Calculated properties

Formula	Space group	Case	Method	Remark	Result
cubic Rh	No. 225	free-standing 0.76 nm thick (100) film, 4 atomic layers, with 6.9 F atoms/nm² adsorbed in an ordered layer on the top face	r2SCAN	magnetic here, unlike the bulk, perhaps spuriously; functionals differ widely on its moments	largest atomic magnetic moment 0.43 μB; lowest atomic magnetic moment (negative if opposed to the largest) -0.06 μB; net sum of the atomic magnetic moments (per 9-atom cell) 0.96 μB
cubic RuAl	No. 221	free-standing 1.2 nm diameter [110] nanowire, 36 atoms per repeat, as Al18Ru18	r2SCAN	magnetic here, unlike the bulk, perhaps spuriously; functionals differ widely on its moments	largest atomic magnetic moment 1.26 μB; lowest atomic magnetic moment (negative if opposed to the largest) -1.25 μB; net sum of the atomic magnetic moments (per 36-atom cell) 2.57 μB
cubic TiN	No. 225	free-standing 0.96 nm diameter [100] nanowire, 32 atoms per repeat, as Ti16N16	PBEsol on rescaled r²SCAN geometries	its moments gain little, and may vanish with more k-points	largest atomic magnetic moment 0.10 μB; lowest atomic magnetic moment (negative if opposed to the largest) 0.00 μB; net sum of the atomic magnetic moments (per 32-atom cell) 0.54 μB
tetragonal NbAs	No. 109	free-standing 1.02 nm diameter [100] nanowire, 16 atoms per repeat, as Nb8As8	RPBE on rescaled r²SCAN geometries	partly reconstructed from the ideal cut	largest atomic magnetic moment 0.97 μB; lowest atomic magnetic moment (negative if opposed to the largest) -0.06 μB; net sum of the atomic magnetic moments (per 16-atom cell) 1.79 μB